Calculated properties

formula  space group  system  theory  remark  result
CaMgF4  C2/c  neutral Ca vacancy, 24-atom cell  r2SCAN  -  average outward displacement of the defect's nearest neighbors 0.176 Å; maximum host-atom displacement 0.475 Å
La4YIn5  #123  (110) facet, d_slab = 10.8 Å  optB88-vdW  -  DOS within ~0.2 eV of EF 0.847 states/eV per atom
Sc5Te3  #193  -  HSE06  -  DOS within ~0.4 eV of EF 0.613 states/eV per atom; G_Hill 34.22 GPa; VRH-averaged elastic modulus E 89.23 GPa; elastic stiffness c11 130.1 GPa; elastic stiffness c12 65.72 GPa; elastic stiffness c13 33.39 GPa
Ca2IrNi4Sb3  C222  As substituting for Sb (4-fold site), 1 in 9  GAM  doubtful: the cells may differ in a second way, such as a distortion that only some of them made, so their differences needn't come from the stated change  DOS within ~0.4 eV of EF 0.832 states/eV per atom
RhPt3  #221  (111) facet, d_slab = 9.0 Å  r2SCAN  -  calculated electronic band gap 0.00 eV
Cs3RbNa2As2  P3m1  -  WC  doubtful: it includes the strain energy of another functional's geometry  formation energy -0.48 eV atom⁻¹
ThIr2Ge2  #67  Sn_Ge defect (5-fold site), 1 of 12 replaced  HSE06  -  DOS within ~0.4 eV of EF 0.379 states/eV per atom
monoclinic AlNbO4  #12  Hf_Al defect, 25% Hf doping  PBEsol+SOC  doubtful: the moment doesn't fit the electron count, so bands are partly filled on this k-mesh  net spin magnetization integrated over the cell 0.749 Bohr magnetons; maximum spin magnetic moment on a single atom 0.412 Bohr magnetons; max. abs. orbital moment on a single atom 0.033 Bohr magnetons
CePd2Al3In5  #8  -  PBEsol  -  spin polarization near the Fermi level 52.25 %; maximum spin magnetic moment on a single atom 0.826 Bohr magnetons; ΔH_mix relative to CePd2Al8 (C2/m) and CePd2In8 (C2/m) 34.99 meV per atom
Ta2CSb2  #166  two-dimensional structure, 2-layer slab  optB88-vdW  -  DOS within ~0.2 eV of EF 0.426 states/eV per atom
ZrTiN2  #99  neutral Zr_Ti defect (site 3 of 3), simulation box of 48 atoms  r2SCAN  -  DOS within ~0.4 eV of EF 0.384 states/eV per atom
Ni2GaS3  Cc  neutral Ga-on-Ni antisite (site 2 of 2), 36-atom cell, from the pure elements  PBEsol  -  E_f -0.43 eV
Ta5Fe  P4/mmm  (101) surface, 12.1 Å film  PET-OMat-S (machine-learned potential)  -  surface energy per unit area 2.48 J/m²
MoPd4  #166  (10-11) facet, d_slab = 7.1 Å  MACE-MPA-0 (machine-learned potential)  -  surface energy per unit area 1.72 J/m²
Ca3MgF8  #221  -  LDA  -  electron band mass 0.58 m_e
Mn3Ru2CoAs3  #38  (010) facet, d_slab = 5.5 Å  PBEsol  -  DOS within ~0.2 eV of EF 0.836 states/eV per atom; spin polarization near the Fermi level -3.89 %; maximum spin magnetic moment on a single atom 3.568 Bohr magnetons